Relaxed structures from a DFT study of the CsCl-type RuAl(110) / 7 atomic planes of N-terminated rock-salt TaN(111) / CsCl-type RuAl(110) junction

They can include metastable forms and reference structures, such as a clean host or a free molecule. Learned potentials proposed many of the starting structures, and made any amorphous part.

The stack (Al80N48Ru80Ta36), relaxed in r2SCAN under constraints:
244
Lattice="6.05 0 0 0 16.6345 0 0 0 41" pbc="T T F"
Ru 1.512 1.236 6.5
Ru 4.537 1.236 6.5
Al 0 3.316 6.5
Al 3.025 3.316 6.5
Ru 1.512 5.395 6.5
Ru 4.537 5.395 6.5
Al 0 7.474 6.5
Al 3.025 7.474 6.5
Ru 1.512 9.554 6.5
Ru 4.537 9.554 6.5
Al 0 11.633 6.5
Al 3.025 11.633 6.5
Ru 1.512 13.712 6.5
Ru 4.537 13.712 6.5
Al 0 15.792 6.5
Al 3.025 15.792 6.5
Al 0 1.236 8.607
Al 3.025 1.236 8.607
Ru 1.512 3.316 8.607
Ru 4.537 3.316 8.607
Al 0 5.395 8.607
Al 3.025 5.395 8.607
Ru 1.512 7.474 8.607
Ru 4.537 7.474 8.607
Al 0 9.554 8.607
Al 3.025 9.554 8.607
Ru 1.512 11.633 8.607
Ru 4.537 11.633 8.607
Al 0 13.712 8.607
Al 3.025 13.712 8.607
Ru 1.512 15.792 8.607
Ru 4.537 15.792 8.607
Ru 1.487 1.234 10.683
Ru 4.512 1.234 10.683
Al 3.014 3.317 10.697
Al 6.039 3.317 10.697
Ru 1.517 5.4 10.713
Ru 4.542 5.4 10.713
Al 0.018 7.473 10.721
Al 3.043 7.473 10.721
Ru 1.538 9.551 10.683
Ru 4.563 9.551 10.683
Al 0.011 11.635 10.697
Al 3.036 11.635 10.697
Ru 1.508 13.718 10.713
Ru 4.533 13.718 10.713
Al 3.007 15.79 10.722
Al 6.032 15.79 10.722
Al 2.971 1.245 12.745
Al 5.996 1.245 12.745
Al 0.053 9.563 12.745
Al 3.078 9.563 12.745
Ru 1.49 3.328 12.819
Ru 4.515 3.328 12.819
Al 0.012 5.412 12.832
Al 3.037 5.412 12.832
Ru 1.535 11.646 12.819
Ru 4.56 11.645 12.82
Al 3.013 13.729 12.833
Al 6.038 13.729 12.833
Ru 1.555 7.486 12.862
Ru 4.58 7.486 12.862
Ru 1.469 15.802 12.863
Ru 4.494 15.802 12.863
Al 2.943 3.308 14.8
Al 5.968 3.308 14.8
Al 0.082 11.624 14.801
Al 3.107 11.624 14.801
Ru 1.274 1.208 14.903
Ru 4.299 1.208 14.903
Al 0.131 7.427 14.894
Al 3.155 7.427 14.894
Ru 1.75 9.525 14.903
Ru 4.775 9.525 14.902
Al 2.894 15.745 14.895
Al 5.919 15.745 14.895
Ru 1.579 5.387 14.985
Ru 4.604 5.387 14.984
Ru 1.446 13.704 14.986
Ru 4.471 13.704 14.986
N 2.25 3.841 16.544
N 5.275 3.841 16.544
N 0.775 12.158 16.544
N 3.8 12.158 16.544
N 0.751 6.674 16.66
N 3.777 6.674 16.659
N 2.275 14.991 16.66
N 5.3 14.991 16.661
N 0.777 1.04 16.779
N 3.8 1.04 16.779
N 2.25 9.357 16.778
N 5.274 9.357 16.779
Ta 0.754 2.915 17.774
Ta 3.779 2.915 17.774
Ta 2.239 5.626 17.776
Ta 5.264 5.626 17.776
Ta 2.271 11.232 17.775
Ta 5.296 11.232 17.775
Ta 0.786 13.943 17.777
Ta 3.811 13.943 17.777
Ta 2.277 0.136 17.916
Ta 5.302 0.138 17.916
Ta 0.749 8.455 17.915
Ta 3.774 8.453 17.916
N 2.249 3.81 19.113
N 5.273 3.811 19.113
N 0.777 12.127 19.114
N 3.802 12.126 19.114
N 0.734 6.263 19.246
N 3.759 6.269 19.244
N 2.292 14.584 19.245
N 5.317 14.578 19.248
N 0.759 1.162 19.264
N 3.783 1.162 19.264
N 2.268 9.479 19.264
N 5.291 9.479 19.263
Ta 2.248 7.455 20.261
Ta 5.276 7.455 20.261
Ta 0.775 15.771 20.261
Ta 3.802 15.771 20.261
Ta 2.271 2.114 20.521
Ta 5.295 2.113 20.521
Ta 0.756 10.429 20.522
Ta 3.78 10.43 20.522
Ta 0.723 4.514 20.595
Ta 3.749 4.515 20.594
Ta 2.303 12.831 20.596
Ta 5.328 12.83 20.596
N 2.246 5.764 21.503
N 5.271 5.764 21.503
N 0.78 14.08 21.504
N 3.805 14.08 21.504
N 0.749 8.114 21.729
N 3.774 8.113 21.729
N 2.277 16.428 21.73
N 5.302 16.429 21.73
N 0.754 2.202 22.005
N 3.779 2.2 22.006
N 2.272 10.519 22.006
N 5.297 10.521 22.005
Ta 0.751 6.126 23.067
Ta 3.776 6.126 23.067
Ta 2.274 14.443 23.067
Ta 5.299 14.443 23.067
Ta 0.75 0.491 23.232
Ta 3.775 0.49 23.233
Ta 2.282 3.153 23.219
Ta 5.306 3.153 23.219
Ta 2.276 8.808 23.233
Ta 5.301 8.809 23.232
Ta 0.745 11.471 23.221
Ta 3.769 11.471 23.221
N 2.26 5.065 24.028
N 5.285 5.065 24.028
N 0.766 13.383 24.028
N 3.792 13.383 24.028
N 0.725 7.835 24.388
N 3.751 7.835 24.388
N 2.299 16.153 24.389
N 5.325 16.153 24.389
N 0.748 2.262 24.488
N 3.773 2.262 24.488
N 2.278 10.58 24.489
N 5.303 10.58 24.488
Ru 2.817 4.949 25.903
Ru 5.842 4.949 25.903
Ru 0.212 13.266 25.905
Ru 3.237 13.266 25.904
Ru 0.109 0.749 26.01
Ru 3.134 0.749 26.01
Ru 2.919 9.067 26.01
Ru 5.944 9.067 26.01
Al 1.379 7.021 26.111
Al 4.404 7.021 26.111
Al 1.649 15.338 26.111
Al 4.674 15.338 26.111
Al 1.465 2.852 26.189
Al 4.49 2.852 26.189
Al 1.563 11.169 26.19
Al 4.588 11.169 26.19
Ru 3.017 2.838 28.147
Ru 6.042 2.838 28.147
Ru 2.983 6.972 28.112
Ru 6.008 6.972 28.112
Ru 0.011 11.154 28.148
Ru 3.036 11.154 28.148
Ru 0.046 15.29 28.112
Ru 3.071 15.29 28.112
Al 1.541 0.74 28.154
Al 4.566 0.74 28.154
Al 1.481 4.914 28.153
Al 4.506 4.914 28.153
Al 1.487 9.057 28.154
Al 4.512 9.057 28.154
Al 1.547 13.231 28.153
Al 4.572 13.231 28.153
Al 1.497 6.986 30.246
Al 4.522 6.986 30.247
Al 1.532 15.303 30.246
Al 4.557 15.303 30.246
Ru 0.011 0.745 30.251
Ru 3.036 0.745 30.251
Al 1.509 2.83 30.268
Al 4.534 2.83 30.268
Ru 3.011 4.91 30.261
Ru 6.036 4.91 30.261
Ru 3.018 9.062 30.251
Ru 6.043 9.062 30.252
Al 1.519 11.147 30.269
Al 4.544 11.147 30.269
Ru 0.018 13.228 30.261
Ru 3.043 13.228 30.26
Al 1.515 0.752 32.352
Al 4.539 0.752 32.352
Ru 0.002 2.831 32.352
Ru 3.027 2.831 32.352
Al 1.515 4.91 32.352
Al 4.539 4.91 32.352
Ru 0.002 6.989 32.352
Ru 3.027 6.989 32.352
Al 1.515 9.069 32.352
Al 4.539 9.069 32.352
Ru 0.002 11.148 32.352
Ru 3.027 11.148 32.352
Al 1.515 13.227 32.352
Al 4.539 13.227 32.352
Ru 0.002 15.307 32.352
Ru 3.027 15.307 32.352
Ru 0.002 0.752 34.459
Ru 3.027 0.752 34.459
Al 1.515 2.831 34.459
Al 4.539 2.831 34.459
Ru 0.002 4.91 34.459
Ru 3.027 4.91 34.459
Al 1.515 6.989 34.459
Al 4.539 6.989 34.459
Ru 0.002 9.069 34.459
Ru 3.027 9.069 34.459
Al 1.515 11.148 34.459
Al 4.539 11.148 34.459
Ru 0.002 13.227 34.459
Ru 3.027 13.227 34.459
Al 1.515 15.307 34.459
Al 4.539 15.307 34.459

The stack (Al80N48Ru80Ta36), relaxed in r2SCAN under constraints:
244
Lattice="6.05 0 0 0 16.6345 0 0 0 41" pbc="T T F"
Ru 1.512 1.248 5.001
Ru 4.537 1.248 5.001
Al 0 3.327 5.001
Al 3.025 3.327 5.001
Ru 1.512 5.406 5.001
Ru 4.537 5.406 5.001
Al 0 7.486 5.001
Al 3.025 7.486 5.001
Ru 1.512 9.565 5.001
Ru 4.537 9.565 5.001
Al 0 11.644 5.001
Al 3.025 11.644 5.001
Ru 1.512 13.723 5.001
Ru 4.537 13.723 5.001
Al 0 15.803 5.001
Al 3.025 15.803 5.001
Al 0 1.248 7.107
Al 3.025 1.248 7.107
Ru 1.512 3.327 7.107
Ru 4.537 3.327 7.107
Al 0 5.406 7.107
Al 3.025 5.406 7.107
Ru 1.512 7.486 7.107
Ru 4.537 7.486 7.107
Al 0 9.565 7.107
Al 3.025 9.565 7.107
Ru 1.512 11.644 7.107
Ru 4.537 11.644 7.107
Al 0 13.723 7.107
Al 3.025 13.723 7.107
Ru 1.512 15.803 7.107
Ru 4.537 15.803 7.107
Ru 1.488 1.251 9.209
Ru 4.514 1.252 9.213
Al 3.02 3.33 9.191
Al 6.04 3.331 9.189
Ru 1.527 5.414 9.196
Ru 4.549 5.415 9.199
Al 0.019 7.492 9.214
Al 3.044 7.493 9.212
Ru 1.532 9.57 9.206
Ru 4.558 9.57 9.204
Al 3.033 11.649 9.195
Al 6.048 11.649 9.194
Ru 1.495 13.727 9.208
Ru 4.522 13.729 9.211
Al 2.998 15.806 9.187
Al 6.025 15.807 9.201
Al 2.955 1.239 11.337
Al 5.994 1.234 11.335
Ru 1.491 3.311 11.285
Ru 4.52 3.32 11.29
Al 0.042 5.42 11.28
Al 3.055 5.417 11.287
Ru 1.559 7.503 11.337
Ru 4.58 7.5 11.332
Al 0.054 9.564 11.316
Al 3.084 9.566 11.312
Ru 1.519 11.663 11.294
Ru 4.548 11.654 11.302
Al 2.974 13.731 11.333
Al 6.01 13.738 11.335
Ru 1.462 15.8 11.317
Ru 4.455 15.807 11.307
Al 2.967 3.31 13.283
Al 6.029 3.297 13.291
Al 0.056 11.632 13.303
Al 3.051 11.631 13.296
Al 5.898 15.83 13.296
Al 2.914 15.798 13.412
Ru 1.609 5.403 13.495
Ru 4.647 5.394 13.472
Al 0.098 7.483 13.451
Al 3.138 7.473 13.456
Ru 1.681 9.573 13.547
Ru 1.364 1.209 13.639
Ru 4.374 1.275 13.599
Ru 4.699 9.58 13.558
Ru 4.416 13.688 13.564
Ru 1.35 13.789 13.671
Ta 0.769 4.747 15.741
Ta 3.783 4.762 15.706
Ta 0.68 9.825 15.829
Ta 2.315 12.884 15.795
Ta 5.306 12.913 15.786
Ta 2.459 1.671 15.89
Ta 5.445 1.681 15.853
Ta 3.71 9.826 15.866
Ta 0.907 15.51 15.961
N 5.286 3.547 16.331
N 2.275 3.547 16.359
N 0.789 11.706 16.375
N 3.84 11.703 16.444
N 0.937 0.697 16.739
N 5.354 14.654 16.733
N 3.964 0.683 16.811
N 2.183 8.9 16.764
N 5.219 8.911 16.78
N 2.415 14.607 16.774
N 0.747 6.314 16.862
N 3.781 6.305 16.861
Ta 2.252 7.222 17.849
Ta 5.273 7.241 17.851
Ta 3.904 15.665 17.886
N 0.791 2.625 19.156
N 0.775 8.022 19.199
N 3.794 8.048 19.161
N 2.313 10.856 19.161
N 5.327 10.862 19.172
N 3.864 2.585 19.289
N 2.278 5.59 19.332
N 5.346 5.571 19.334
N 3.833 13.898 19.284
N 2.452 16.375 19.348
N 5.283 16.394 19.253
N 0.858 13.83 19.411
Ta 0.776 0.85 19.941
Ta 0.806 11.926 19.929
Ta 3.809 11.962 19.888
Ta 2.354 3.677 19.984
Ta 5.322 3.737 20.065
Ta 2.329 9.13 20.281
Ta 5.314 9.133 20.274
Ta 3.81 0.921 20.498
Ta 5.392 14.512 20.509
Ta 3.817 6.312 20.697
Ta 2.288 14.656 20.676
Ta 0.808 6.327 20.753
N 2.258 1.82 21.339
N 3.829 4.458 21.269
N 5.303 12.643 21.271
N 2.345 12.657 21.299
N 5.503 1.598 21.442
N 0.824 4.345 21.372
N 2.303 7.407 21.436
N 5.333 7.399 21.427
N 0.78 10.201 21.399
N 3.801 10.189 21.411
N 0.763 15.589 21.607
N 3.929 15.702 21.653
Ta 2.267 11.016 22.727
Ta 5.285 10.976 22.725
Ta 1.032 2.593 22.788
Ta 5.401 16.242 23.013
N 0.875 0.88 23.739
N 3.786 11.89 23.744
N 2.239 9.3 23.785
N 5.258 9.301 23.8
N 0.762 11.866 23.768
N 2.485 3.427 23.931
N 5.572 3.622 23.852
N 5.323 14.613 24.025
N 0.923 6.52 24.16
N 3.859 6.505 24.205
N 2.228 14.711 24.356
N 4.12 0.683 24.473
Ta 4.149 2.661 24.732
Ta 0.743 8.406 24.717
Ta 3.75 8.402 24.721
Ta 2.371 5.236 24.808
Ta 5.422 5.385 24.774
Ta 3.799 13.513 24.76
Ta 2.265 16.6 24.804
Ta 0.73 13.413 24.906
Ru 4.528 0.538 26.805
Ru 4.502 4.494 26.91
Ru 1.511 4.635 27.043
Ru 4.797 8.737 27.002
Ru 1.774 8.751 27.008
Ru 4.757 12.99 27.006
Ru 1.528 0.44 27.107
Al 0.198 10.857 27.091
Al 3.253 10.859 27.083
Ru 1.73 12.928 27.112
Al 0.05 2.517 27.177
Al 3.187 6.679 27.246
Al 0.068 15.083 27.25
Al 2.998 2.497 27.319
Al 0.132 6.691 27.264
Al 3.147 15.046 27.283
Al 3.136 0.459 29.2
Al 3.113 4.6 29.25
Al 0.163 8.773 29.237
Al 3.194 8.779 29.236
Ru 1.664 10.842 29.214
Ru 4.695 10.848 29.202
Al 0.032 0.459 29.253
Ru 1.56 2.532 29.302
Ru 4.619 2.525 29.25
Al 0.058 4.606 29.255
Ru 1.639 6.684 29.26
Ru 4.654 6.67 29.258
Al 0.129 12.926 29.265
Al 3.195 12.919 29.288
Ru 1.618 15.007 29.265
Ru 4.647 15.026 29.274
Ru 1.614 0.451 31.34
Ru 4.668 8.767 31.348
Al 0.127 10.841 31.34
Al 3.158 10.844 31.339
Ru 4.626 0.444 31.364
Al 0.078 2.525 31.39
Al 3.133 2.527 31.371
Ru 1.611 4.606 31.355
Ru 4.635 4.607 31.36
Al 0.118 6.689 31.365
Al 3.137 6.689 31.368
Ru 1.644 8.77 31.35
Ru 1.634 12.917 31.359
Ru 4.667 12.925 31.368
Al 0.114 15.006 31.373
Al 3.129 15.001 31.368
Al 0.11 0.45 33.455
Al 3.135 0.45 33.455
Ru 1.623 2.53 33.455
Ru 4.647 2.53 33.455
Al 0.11 4.609 33.455
Al 3.135 4.609 33.455
Ru 1.623 6.689 33.455
Ru 4.647 6.689 33.455
Al 0.11 8.768 33.455
Al 3.135 8.768 33.455
Ru 1.623 10.847 33.455
Ru 4.647 10.847 33.455
Al 0.11 12.927 33.455
Al 3.135 12.927 33.455
Ru 1.623 15.006 33.455
Ru 4.647 15.006 33.455
Ru 1.623 0.45 35.561
Ru 4.647 0.45 35.561
Al 0.11 2.53 35.561
Al 3.135 2.53 35.561
Ru 1.623 4.609 35.561
Ru 4.647 4.609 35.561
Al 0.11 6.689 35.561
Al 3.135 6.689 35.561
Ru 1.623 8.768 35.561
Ru 4.647 8.768 35.561
Al 0.11 10.847 35.561
Al 3.135 10.847 35.561
Ru 1.623 12.927 35.561
Ru 4.647 12.927 35.561
Al 0.11 15.006 35.561
Al 3.135 15.006 35.561

The stack (Al80N48Ru80Ta36), relaxed in r2SCAN under constraints:
244
Lattice="6.05 0 0 0 16.6345 0 0 0 41" pbc="T T F"
Ru 1.512 1.248 5.001
Ru 4.537 1.248 5.001
Al 0 3.327 5.001
Al 3.025 3.327 5.001
Ru 1.512 5.406 5.001
Ru 4.537 5.406 5.001
Al 0 7.486 5.001
Al 3.025 7.486 5.001
Ru 1.512 9.565 5.001
Ru 4.537 9.565 5.001
Al 0 11.644 5.001
Al 3.025 11.644 5.001
Ru 1.512 13.723 5.001
Ru 4.537 13.723 5.001
Al 0 15.803 5.001
Al 3.025 15.803 5.001
Al 0 1.248 7.107
Al 3.025 1.248 7.107
Ru 1.512 3.327 7.107
Ru 4.537 3.327 7.107
Al 0 5.406 7.107
Al 3.025 5.406 7.107
Ru 1.512 7.486 7.107
Ru 4.537 7.486 7.107
Al 0 9.565 7.107
Al 3.025 9.565 7.107
Ru 1.512 11.644 7.107
Ru 4.537 11.644 7.107
Al 0 13.723 7.107
Al 3.025 13.723 7.107
Ru 1.512 15.803 7.107
Ru 4.537 15.803 7.107
Ru 1.494 1.243 9.215
Ru 4.519 1.244 9.214
Al 3.019 3.322 9.194
Al 6.045 3.322 9.194
Ru 1.523 5.407 9.199
Ru 4.549 5.407 9.198
Al 0.015 7.485 9.205
Al 3.041 7.485 9.205
Ru 1.531 9.565 9.199
Ru 4.555 9.565 9.201
Al 0.003 11.649 9.187
Al 3.029 11.649 9.187
Ru 1.501 13.731 9.203
Ru 4.526 13.731 9.202
Al 3.008 15.805 9.22
Al 6.033 15.806 9.22
Al 2.975 1.231 11.34
Al 5.999 1.23 11.338
Ru 1.498 3.315 11.294
Ru 4.523 3.314 11.292
Al 0.029 5.403 11.29
Al 3.058 5.403 11.288
Ru 1.55 7.483 11.318
Ru 4.575 7.482 11.32
Al 0.05 9.554 11.299
Al 3.072 9.554 11.301
Ru 1.522 11.646 11.277
Ru 4.548 11.645 11.278
Al 2.995 13.734 11.304
Al 6.017 13.735 11.302
Ru 1.473 15.807 11.35
Ru 4.497 15.807 11.349
Al 2.987 3.303 13.313
Al 6.009 3.3 13.31
Al 0.025 11.616 13.29
Al 3.046 11.621 13.288
Al 0.089 7.472 13.438
Al 3.111 7.471 13.439
Ru 1.594 5.393 13.485
Ru 4.62 5.391 13.496
Ru 1.626 9.568 13.505
Ru 4.647 9.564 13.492
Ru 1.427 13.707 13.513
Ru 4.456 13.703 13.515
Al 2.935 15.784 13.484
Al 5.955 15.786 13.483
Ru 1.376 1.249 13.584
Ru 4.403 1.25 13.59
Ta 0.845 4.728 15.745
Ta 3.876 4.721 15.763
Ta 0.773 9.946 15.847
Ta 3.77 9.942 15.828
Ta 2.383 13.12 15.762
Ta 5.406 13.099 15.771
Ta 2.457 1.583 15.862
Ta 5.481 1.584 15.879
N 2.354 3.49 16.292
N 5.383 3.492 16.323
N 0.874 11.865 16.313
N 3.893 11.855 16.304
N 5.284 9.023 16.7
N 2.263 9.06 16.721
N 0.806 6.356 16.807
N 3.854 6.358 16.814
N 0.958 0.701 16.854
N 3.973 0.704 16.855
N 2.403 14.687 16.894
N 5.425 14.671 16.906
Ta 5.344 7.317 17.767
Ta 2.316 7.213 17.873
Ta 0.893 15.637 17.9
Ta 3.932 15.633 17.888
N 0.825 8.192 19.084
N 3.866 8.19 19.098
N 2.367 10.998 19.103
N 5.394 11.019 19.116
N 5.409 16.428 19.236
N 5.377 5.728 19.288
N 2.346 5.855 19.311
N 2.379 16.343 19.342
N 0.87 13.976 19.361
N 3.893 13.976 19.368
N 0.814 2.683 19.478
N 3.912 2.686 19.471
Ta 0.87 12.039 19.876
Ta 3.871 12.018 19.879
Ta 5.382 3.973 20.127
Ta 2.354 9.249 20.234
Ta 5.403 9.212 20.207
Ta 0.83 0.929 20.309
Ta 3.903 0.937 20.321
Ta 2.362 3.483 20.606
Ta 0.876 6.487 20.664
Ta 3.838 6.496 20.656
Ta 5.394 14.533 20.682
Ta 2.401 14.701 20.819
N 3.909 4.663 21.348
N 2.363 12.726 21.299
N 5.398 12.693 21.297
N 2.371 1.753 21.424
N 0.813 4.659 21.354
N 2.357 7.601 21.422
N 5.382 7.587 21.373
N 0.847 10.304 21.367
N 3.863 10.31 21.354
N 5.369 1.287 21.661
N 0.827 15.609 21.677
N 3.955 15.592 21.694
Ta 5.365 11.026 22.719
Ta 2.33 11.096 22.736
Ta 5.597 16.523 23.074
N 3.863 11.946 23.733
N 2.348 9.415 23.823
N 5.373 9.386 23.809
N 0.824 11.956 23.765
N 1.091 0.867 23.912
N 2.639 3.679 24.108
N 5.657 3.688 24.116
N 5.359 14.658 24.082
N 1.033 6.689 24.286
N 4.056 6.69 24.304
N 2.312 14.694 24.397
N 4.329 0.806 24.569
Ta 1.141 2.654 24.794
Ta 0.859 8.569 24.799
Ta 3.874 8.57 24.805
Ta 3.888 13.552 24.801
Ta 2.538 5.504 24.929
Ta 5.568 5.506 24.949
Ta 0.76 13.521 24.897
Ta 2.544 16.587 24.856
Ta 4.179 2.765 25.017
Ru 4.759 0.747 26.919
Ru 1.79 0.661 27.091
Ru 4.629 4.742 27.116
Ru 1.604 4.78 27.113
Ru 1.924 8.936 27.09
Ru 4.944 8.931 27.091
Ru 4.902 13.163 27.088
Al 0.35 11.045 27.169
Al 3.399 11.057 27.167
Ru 1.86 13.136 27.19
Al 0.264 15.272 27.323
Al 0.183 2.721 27.417
Al 0.286 6.889 27.386
Al 3.32 6.878 27.378
Al 3.351 15.221 27.393
Al 3.148 2.722 27.512
Al 0.231 0.643 29.302
Al 3.296 0.64 29.299
Al 0.318 8.978 29.33
Al 3.342 8.982 29.331
Ru 1.822 11.041 29.296
Ru 4.852 11.042 29.298
Al 0.297 13.12 29.34
Ru 1.785 15.214 29.349
Ru 4.768 2.709 29.408
Al 0.215 4.809 29.37
Al 3.246 4.805 29.381
Ru 1.782 6.877 29.375
Ru 4.803 6.876 29.381
Al 3.347 13.118 29.364
Ru 4.829 15.221 29.373
Ru 1.714 2.72 29.457
Ru 1.775 0.638 31.445
Al 0.287 11.04 31.435
Al 3.316 11.042 31.434
Ru 4.798 0.624 31.461
Al 0.234 2.718 31.522
Al 3.293 2.719 31.51
Ru 1.765 4.807 31.473
Ru 4.794 4.808 31.472
Al 0.274 6.891 31.481
Al 3.292 6.89 31.483
Ru 1.801 8.973 31.452
Ru 4.825 8.969 31.454
Ru 1.797 13.108 31.456
Ru 4.828 13.119 31.46
Al 0.286 15.19 31.477
Al 3.289 15.188 31.469
Al 0.272 0.642 33.563
Al 3.297 0.642 33.563
Ru 1.785 2.722 33.563
Ru 4.809 2.722 33.563
Al 0.272 4.801 33.563
Al 3.297 4.801 33.563
Ru 1.785 6.881 33.563
Ru 4.809 6.881 33.563
Al 0.272 8.96 33.563
Al 3.297 8.96 33.563
Ru 1.785 11.039 33.563
Ru 4.809 11.039 33.563
Al 0.272 13.119 33.563
Al 3.297 13.119 33.563
Ru 1.785 15.198 33.563
Ru 4.809 15.198 33.563
Ru 1.785 0.642 35.669
Ru 4.809 0.642 35.669
Al 0.272 2.722 35.669
Al 3.297 2.722 35.669
Ru 1.785 4.801 35.669
Ru 4.809 4.801 35.669
Al 0.272 6.881 35.669
Al 3.297 6.881 35.669
Ru 1.785 8.96 35.669
Ru 4.809 8.96 35.669
Al 0.272 11.039 35.669
Al 3.297 11.039 35.669
Ru 1.785 13.119 35.669
Ru 4.809 13.119 35.669
Al 0.272 15.198 35.669
Al 3.297 15.198 35.669
